According to LAK on r²SCAN geometries, an O atom (bonded to 3 In and 1 Zn at 1.94 to 2.22 Å) in amorphous In-Ga-Zn-O (In:Ga:Zn = 4:1:1) (sample 5, generated by quenching, no defect introduced) (remark: such values missed their lab check; a learned potential made the glass; the sign means little, as η is near 1) has a ¹⁷O C_Q of -1.24 MHz.
At the LAK on r²SCAN geometries level, an O atom (bonded to 2 In, 1 Ga and 1 Zn at 1.87 to 2.39 Å) in amorphous In-Ga-Zn-O (In:Ga:Zn = 2:1:3) (sample 3, generated by quenching, no defect introduced) (remark: such values missed their lab check; a learned potential made the glass) shows a ¹⁷O C_Q of 2.72 MHz.